DFT results

At the r2SCAN level, InPt (C2/m, #12) shows a root-mean-square displacement of platinum atoms along a at 298 K of 0.089 Å, a root mean square displacement (RMSD) of Pt along the crystallographic b axis at 298 K of 0.087 Å, a root-mean-square displacement of platinum along the c axis at 298 K of 0.085 Å, a root-mean-square displacement of indium atoms along a at 298 K of 0.085 Å, a root mean square displacement (RMSD) of In along the crystallographic b axis at 298 K of 0.083 Å and a root-mean-square displacement of indium along the c axis at 298 K of 0.090 Å.
At the r2SCAN level, 4M-FSeY shows a root-mean-square displacement of yttrium atoms along a at 298 K of 0.097 Å, a root mean square displacement (RMSD) of Y along the crystallographic b axis at 298 K of 0.084 Å, a root-mean-square displacement of yttrium along the c axis at 298 K of 0.094 Å, a root-mean-square displacement of selenium atoms along a at 298 K of 0.089 Å, a root mean square displacement (RMSD) of Se along the crystallographic b axis at 298 K of 0.101 Å and a root-mean-square displacement of selenium along the c axis at 298 K of 0.100 Å.
According to r2SCAN+U, F6MnZn (R-3, #148) has a root-mean-square displacement of zinc along the c axis at 298 K of 0.085 Å, a u_rms,⊥c(Zn, 298 K) of 0.090 Å, a root-mean-square displacement of manganese along the c axis at 298 K of 0.073 Å, a u_rms,⊥c(Mn, 298 K) of 0.079 Å, a root-mean-square displacement of fluorine along the c axis at 298 K of 0.110 Å and a u_rms,⊥c(F, 298 K) of 0.109 Å.
At the r2SCAN+U level, Ca3CoO6Zn (C2/c, #15) shows a root-mean-square displacement of calcium atoms along a at 298 K of 0.075 Å, a root mean square displacement (RMSD) of Ca along the crystallographic b axis at 298 K of 0.074 Å, a root-mean-square displacement of calcium along the c axis at 298 K of 0.075 Å, a root-mean-square displacement of zinc atoms along a at 298 K of 0.071 Å, a root mean square displacement (RMSD) of Zn along the crystallographic b axis at 298 K of 0.089 Å and a root-mean-square displacement of zinc along the c axis at 298 K of 0.083 Å.
According to r2SCAN, GaO3Rh (R-3, #148) has a root-mean-square displacement of gallium along the c axis at 298 K of 0.064 Å, a u_rms,⊥c(Ga, 298 K) of 0.059 Å, a root-mean-square displacement of rhodium along the c axis at 298 K of 0.052 Å, a u_rms,⊥c(Rh, 298 K) of 0.048 Å, a root-mean-square displacement of oxygen along the c axis at 298 K of 0.069 Å and a u_rms,⊥c(O, 298 K) of 0.063 Å.
At the r2SCAN level, O6Pd2Sr3 (C2/c, #15) shows a root-mean-square displacement of strontium atoms along a at 298 K of 0.078 Å, a root mean square displacement (RMSD) of Sr along the crystallographic b axis at 298 K of 0.082 Å, a root-mean-square displacement of strontium along the c axis at 298 K of 0.076 Å, a root-mean-square displacement of palladium atoms along a at 298 K of 0.061 Å, a root mean square displacement (RMSD) of Pd along the crystallographic b axis at 298 K of 0.067 Å and a root-mean-square displacement of palladium along the c axis at 298 K of 0.060 Å.
At the r2SCAN+rVV10 level, ordered Rb0.5K0.5ZnSb (P-3m1, #164) shows a root-mean-square displacement of antimony along the c axis at 298 K of 0.159 Å and a u_rms,⊥c(Sb, 298 K) of 0.100 Å.
According to r2SCAN+rVV10, Cs2Se (Pnma) has a root-mean-square displacement of cesium atoms along a at 298 K of 0.210 Å, a root mean square displacement (RMSD) of Cs along the crystallographic b axis at 298 K of 0.190 Å, a root-mean-square displacement of cesium along the c axis at 298 K of 0.182 Å, a root-mean-square displacement of selenium atoms along a at 298 K of 0.202 Å, a root mean square displacement (RMSD) of Se along the crystallographic b axis at 298 K of 0.174 Å and a root-mean-square displacement of selenium along the c axis at 298 K of 0.172 Å.
According to r2SCAN, Lu2TiO5 (Pnma) has a root-mean-square displacement of oxygen atoms along a at 298 K of 0.078 Å, a root mean square displacement (RMSD) of O along the crystallographic b axis at 298 K of 0.072 Å and a root-mean-square displacement of oxygen along the c axis at 298 K of 0.078 Å.
At the r2SCAN level, BaPt (P6_3/mmc, #194) shows a root-mean-square displacement of barium along the c axis at 298 K of 0.124 Å, a u_rms,⊥c(Ba, 298 K) of 0.110 Å, a root-mean-square displacement of platinum along the c axis at 298 K of 0.103 Å and a u_rms,⊥c(Pt, 298 K) of 0.114 Å.
At the r2SCAN level, monoclinic Li2SnO3 (C2/c) shows a root-mean-square displacement of lithium atoms along a at 298 K of 0.155 Å, a root mean square displacement (RMSD) of Li along the crystallographic b axis at 298 K of 0.168 Å, a root-mean-square displacement of lithium along the c axis at 298 K of 0.142 Å, a root-mean-square displacement of tin atoms along a at 298 K of 0.062 Å, a root mean square displacement (RMSD) of Sn along the crystallographic b axis at 298 K of 0.062 Å and a root-mean-square displacement of tin along the c axis at 298 K of 0.076 Å.
According to r2SCAN, Al4O8Ti (C2/m, #12) has a root-mean-square displacement of oxygen atoms along a at 298 K of 0.069 Å, a root mean square displacement (RMSD) of O along the crystallographic b axis at 298 K of 0.063 Å and a root-mean-square displacement of oxygen along the c axis at 298 K of 0.067 Å.
At the r2SCAN level, ordered Ba0.5Sr0.5CuO2 (Amm2, #38) shows a root-mean-square displacement of barium atoms along a at 298 K of 0.079 Å, a root mean square displacement (RMSD) of Ba along the crystallographic b axis at 298 K of 0.084 Å, a root-mean-square displacement of barium along the c axis at 298 K of 0.080 Å, a root-mean-square displacement of strontium atoms along a at 298 K of 0.092 Å, a root mean square displacement (RMSD) of Sr along the crystallographic b axis at 298 K of 0.096 Å and a root-mean-square displacement of strontium along the c axis at 298 K of 0.085 Å.
According to r2SCAN, O5SrTi2 (Cmcm, #63) has a root-mean-square displacement of strontium atoms along a at 298 K of 0.070 Å, a root mean square displacement (RMSD) of Sr along the crystallographic b axis at 298 K of 0.132 Å, a root-mean-square displacement of strontium along the c axis at 298 K of 0.109 Å, a root-mean-square displacement of titanium atoms along a at 298 K of 0.074 Å, a root mean square displacement (RMSD) of Ti along the crystallographic b axis at 298 K of 0.076 Å and a root-mean-square displacement of titanium along the c axis at 298 K of 0.081 Å.
At the r2SCAN+U level, GaMoO6W (Pc, #7) shows a root-mean-square displacement of gallium atoms along a at 298 K of 0.065 Å, a root mean square displacement (RMSD) of Ga along the crystallographic b axis at 298 K of 0.065 Å, a root-mean-square displacement of gallium along the c axis at 298 K of 0.060 Å, a root-mean-square displacement of tungsten atoms along a at 298 K of 0.054 Å, a root mean square displacement (RMSD) of W along the crystallographic b axis at 298 K of 0.054 Å and a root-mean-square displacement of tungsten along the c axis at 298 K of 0.052 Å.
According to r2SCAN, Cs2F4Hg (I4/mmm, #139) has a root-mean-square displacement of cesium along the c axis at 298 K of 0.132 Å, a u_rms,⊥c(Cs, 298 K) of 0.168 Å, a root-mean-square displacement of mercury along the c axis at 298 K of 0.126 Å, a u_rms,⊥c(Hg, 298 K) of 0.108 Å, a root-mean-square displacement of fluorine along the c axis at 298 K of 0.179 Å and a u_rms,⊥c(F, 298 K) of 0.202 Å.
At the r2SCAN level, InPSZn (R3m, #160) shows a root-mean-square displacement of sulfur along the c axis at 298 K of 0.093 Å and a u_rms,⊥c(S, 298 K) of 0.097 Å.
At the r2SCAN level, NZP-type CsHf2O12P3 shows a root-mean-square displacement of cesium along the c axis at 298 K of 0.078 Å, a u_rms,⊥c(Cs, 298 K) of 0.163 Å, a root-mean-square displacement of hafnium along the c axis at 298 K of 0.057 Å, a u_rms,⊥c(Hf, 298 K) of 0.065 Å, a root-mean-square displacement of phosphorus along the c axis at 298 K of 0.063 Å and a u_rms,⊥c(P, 298 K) of 0.069 Å.
At the r2SCAN level, AgS7SiY3 (P6_3, #173) shows a root-mean-square displacement of sulfur along the c axis at 298 K of 0.089 Å and a u_rms,⊥c(S, 298 K) of 0.090 Å.
According to r2SCAN, SrLaCuGaO5 (Cm) has a root-mean-square displacement of strontium atoms along a at 298 K of 0.083 Å, a root mean square displacement (RMSD) of Sr along the crystallographic b axis at 298 K of 0.075 Å, a root-mean-square displacement of strontium along the c axis at 298 K of 0.083 Å, a root-mean-square displacement of lanthanum atoms along a at 298 K of 0.079 Å, a root mean square displacement (RMSD) of La along the crystallographic b axis at 298 K of 0.073 Å and a root-mean-square displacement of lanthanum along the c axis at 298 K of 0.081 Å.
According to r2SCAN, Mg2PdSr (Cmcm, #63) has a root-mean-square displacement of strontium atoms along a at 298 K of 0.119 Å, a root mean square displacement (RMSD) of Sr along the crystallographic b axis at 298 K of 0.109 Å, a root-mean-square displacement of strontium along the c axis at 298 K of 0.125 Å, a root-mean-square displacement of magnesium atoms along a at 298 K of 0.115 Å, a root mean square displacement (RMSD) of Mg along the crystallographic b axis at 298 K of 0.131 Å and a root-mean-square displacement of magnesium along the c axis at 298 K of 0.112 Å.
At the r2SCAN+rVV10 level, ClDyH2O2 (P2_1/m, #11) shows a root-mean-square displacement of dysprosium atoms along a at 298 K of 0.079 Å, a root mean square displacement (RMSD) of Dy along the crystallographic b axis at 298 K of 0.066 Å, a root-mean-square displacement of dysprosium along the c axis at 298 K of 0.090 Å, a root-mean-square displacement of oxygen atoms along a at 298 K of 0.088 Å, a root mean square displacement (RMSD) of O along the crystallographic b axis at 298 K of 0.089 Å and a root-mean-square displacement of oxygen along the c axis at 298 K of 0.091 Å.
At the r2SCAN level, NaYP2O7 (P21) shows a root-mean-square displacement of sodium atoms along a at 298 K of 0.139 Å, a root mean square displacement (RMSD) of Na along the crystallographic b axis at 298 K of 0.129 Å, a root-mean-square displacement of sodium along the c axis at 298 K of 0.142 Å, a root-mean-square displacement of yttrium atoms along a at 298 K of 0.081 Å, a root mean square displacement (RMSD) of Y along the crystallographic b axis at 298 K of 0.097 Å and a root-mean-square displacement of yttrium along the c axis at 298 K of 0.090 Å.
At the r2SCAN+rVV10 level, Ba2GeP2 (P21/c) shows a root-mean-square displacement of phosphorus atoms along a at 298 K of 0.103 Å, a root mean square displacement (RMSD) of P along the crystallographic b axis at 298 K of 0.111 Å and a root-mean-square displacement of phosphorus along the c axis at 298 K of 0.099 Å.
At the r2SCAN level, FeSe5Th2 (C2/c, #15) shows a root-mean-square displacement of selenium atoms along a at 298 K of 0.090 Å, a root mean square displacement (RMSD) of Se along the crystallographic b axis at 298 K of 0.098 Å and a root-mean-square displacement of selenium along the c axis at 298 K of 0.094 Å.
According to r2SCAN, melilite-type Ge2OS6Sr2Zn has a root-mean-square displacement of strontium along the c axis at 298 K of 0.113 Å, a u_rms,⊥c(Sr, 298 K) of 0.107 Å, a root-mean-square displacement of zinc along the c axis at 298 K of 0.104 Å, a u_rms,⊥c(Zn, 298 K) of 0.104 Å, a root-mean-square displacement of germanium along the c axis at 298 K of 0.086 Å and a u_rms,⊥c(Ge, 298 K) of 0.090 Å.
According to r2SCAN, MgHgZn2S4 (I-42m) has a root-mean-square displacement of magnesium along the c axis at 298 K of 0.105 Å, a u_rms,⊥c(Mg, 298 K) of 0.112 Å, a root-mean-square displacement of mercury along the c axis at 298 K of 0.130 Å, a u_rms,⊥c(Hg, 298 K) of 0.144 Å, a root-mean-square displacement of zinc along the c axis at 298 K of 0.111 Å and a u_rms,⊥c(Zn, 298 K) of 0.112 Å.
According to r2SCAN+U, Bi2NiMnO6 (C2/c) has a root-mean-square displacement of bismuth atoms along a at 298 K of 0.079 Å, a root mean square displacement (RMSD) of Bi along the crystallographic b axis at 298 K of 0.077 Å, a root-mean-square displacement of bismuth along the c axis at 298 K of 0.079 Å, a root-mean-square displacement of nickel atoms along a at 298 K of 0.066 Å, a root mean square displacement (RMSD) of Ni along the crystallographic b axis at 298 K of 0.069 Å and a root-mean-square displacement of nickel along the c axis at 298 K of 0.066 Å.
According to r2SCAN, AlP (P4_2/mnm, #136) has a root-mean-square displacement of aluminum along the c axis at 298 K of 0.085 Å, a u_rms,⊥c(Al, 298 K) of 0.092 Å, a root-mean-square displacement of phosphorus along the c axis at 298 K of 0.083 Å and a u_rms,⊥c(P, 298 K) of 0.088 Å.
According to r2SCAN, HgO2Rb2 (I4/mmm, #139) has a root-mean-square displacement of rubidium along the c axis at 298 K of 0.138 Å, a u_rms,⊥c(Rb, 298 K) of 0.140 Å, a root-mean-square displacement of mercury along the c axis at 298 K of 0.124 Å, a u_rms,⊥c(Hg, 298 K) of 0.135 Å, a root-mean-square displacement of oxygen along the c axis at 298 K of 0.129 Å and a u_rms,⊥c(O, 298 K) of 0.156 Å.
At the r2SCAN+rVV10 level, Ag3NbS2Se2 (Cmm2, #35) shows a root-mean-square displacement of selenium atoms along a at 298 K of 0.134 Å, a root mean square displacement (RMSD) of Se along the crystallographic b axis at 298 K of 0.157 Å, a root-mean-square displacement of selenium along the c axis at 298 K of 0.148 Å, a root-mean-square displacement of sulfur atoms along a at 298 K of 0.155 Å, a root mean square displacement (RMSD) of S along the crystallographic b axis at 298 K of 0.130 Å and a root-mean-square displacement of sulfur along the c axis at 298 K of 0.143 Å.
According to r2SCAN, Bi2Hf3Pd4Sb2 (I-42m, #121) has a root-mean-square displacement of antimony along the c axis at 298 K of 0.085 Å and a u_rms,⊥c(Sb, 298 K) of 0.072 Å.